anatase-type TiO2 containing 1 oxygen vacancy and 2 Ti-site Gd for every 12 formula units (lowest arrangement found, stress-free, space group P1, the ideal anatase cell's axes a ≤ b) was studied in PBEsol (remark: not checked against measurements; the anatase cell is partly reconstructed; an anion lies between two sites, so this means little; the cell is polar, so this may be a frozen ferroelectric's response; includes local shifts around the defects), where its polarization estimated from nominal ionic charges equals 22.4 μC/cm².
the S + Co system (two neutral atoms in free space) (lowest electronic state found, head-on collision, by centre-of-mass energy) was studied in scalar-relativistic PBE0 (remark: not checked against measurements), where its internuclear separation at closest approach for E = 1 eV equals 1.521 Å, its internuclear separation at closest approach for E = 3 eV equals 1.459 Å, its internuclear separation at closest approach for E = 10 eV equals 1.322 Å, its internuclear separation at closest approach for E = 30 eV equals 1.119 Å, its internuclear separation at closest approach for E = 100 eV equals 0.878 Å and its internuclear separation at closest approach for E = 300 eV equals 0.684 Å.
the gas-phase dissociative ionization e⁻ + AlMe2(NSi2H6) → AlMe(NSi2H6) + CH3⁺ + 2 e⁻ was studied in PBE0-D3(BJ)//ωB97X-D3(BJ) (remark: not checked against measurements), where its reaction threshold energy from thermochemistry at 0 K equals 13.41 eV.
The reaction O-H* + Hf(NMe2)4 → O-Hf(NMe2)3* + HNMe2 (Hf(NMe2)4 = tetrakis(dimethylamido)hafnium) at a full inhibitor layer of ethanol (bound by EtOH + OH* → C2H5O* + H2O; 4.1 per nm²), less one molecule per cell, on a-TiO2 (4.1 OH/nm²) (1.46 nm² cell) was studied in HSE06-D3(BJ)//r2SCAN+rVV10 (remark: not checked against measurements; one patch of a glass that a learned potential made), where its ΔE‡ relative to the separated reactants equals -0.54 eV, its activation barrier from the adsorbed state equals 1.21 eV, its shift of the transition-state energy by the inhibitor, inhibited less uninhibited surface, each at its best site equals 1.79 eV, its energy of the adsorbed products relative to the separated reactants equals -2.35 eV and its ΔE, separated reactants → separated products equals -1.67 eV.
Zn(iPr-amd)(C2H5) adsorbed on Co(0001) (iPr-amd: N,N'-diisopropylacetamidinate) was studied in detailed balance with unit sticking on r2SCAN+rVV10//rev-vdW-DF2 (remark: the same calculation in rev-vdW-DF2 missed its lab check on binding energies), where its log10(kd/s⁻¹) for desorption at 200 °C equals -7.1, its log10(kd/s⁻¹) for desorption at 300 °C equals -2.3 and its log10(kd/s⁻¹) for desorption at 400 °C equals 1.1.
a short-circuited Co(0001)/wurtzite AlN(0001)/Co(0001) capacitor (8 cation planes thick, hcp Co strained to fit the film, abrupt single-domain model) was studied in r2SCAN+rVV10 (remark: not checked against measurements), where its bulk-averaged out-of-plane polar cation–anion offset Δz_bulk equals 0.59 Å.
the gas-phase dissociative ionization e⁻ + Pd(CO)3 → Pd(CO)2 + CO⁺ + 2 e⁻ was studied in B2GP-PLYP-D3(BJ)//ωB97X-D3(BJ) (remark: not checked against measurements), where its reaction threshold energy from thermochemistry at 0 K equals 14.82 eV.
A Ga atom (bonded to 4 O at 1.81 to 1.91 Å) (the higher in coupling of 2 such) in amorphous In-Ga oxide (In:Ga = 3:1) (defect-free, quenched sample 2) was studied in r2SCAN with semicore states (remark: such values missed their lab check; a learned potential made the glass), where its nuclear quadrupole coupling constant C_Q of ⁷¹Ga equals 21.8 MHz.